We ran r2SCAN on LaAgOSe [P4/nmm] and found that its energy separation between the two highest valence bands is 0.00 eV. When Y2Ir4InSi3 [P-4m2] is calculated with r2SCAN, the unscreened Drude plasma energy is 3.96 eV, the lowest of the three principal unscreened plasma energies is 3.19 eV, the lowest plasmon energy is 18.66 eV, the solar energy absorption of an opaque layer is 45 %, the VLT (10 nm film) is 27 % and the width of the energy range where the principal components of Re ε differ in sign is 0.00 eV. When rhombohedral scandium nitride (Sc8N5) [R-3m] is calculated with r2SCAN, the imaginary dielectric function ε_2 (interband only) at 3 eV is 3.7 and the imaginary dielectric function ε_2 (interband only) at 5 eV is 6.2. We ran r2SCAN on tetragonal calcium lanthanum gallium oxide (Ca2LaGaO) [P4/mmm] and found that its NN Ca–O separation is 2.39 angstrom, its NN La–O separation is 2.52 angstrom and its NN La–Ga separation is 3.38 angstrom. We ran r²SCAN+U+rVV10 on trigonal thallium manganese iodide (Tl6MnI8) [P-31m] and found that its magnitude of the Mn spin magnetic moment with spin-orbit coupling is 4.64 μ_B and its total spin magnetic moment with spin-orbit coupling is 5.00 μB per formula unit. We ran r²SCAN+U on monoclinic ZnCrO(PO4) [C2/c] and found that its atomic volume is 11.2 Å³ per atom. We ran r2SCAN on cubic intermetallic MnPd6Pt [Fm-3m] and found that its magnitude of the Mn spin magnetic moment with spin-orbit coupling is 4.29 μ_B, its magnitude of the Pd spin magnetic moment with spin-orbit coupling is 0.24 μ_B, its magnitude of the Pt spin magnetic moment with spin-orbit coupling is 0.27 μ_B and its total spin magnetic moment with spin-orbit coupling is 6.02 μB per formula unit. We ran r2SCAN on orthorhombic intermetallic Ti2Fe2Zn [Immm] and found that its E_f is 0.00 eV atom⁻¹.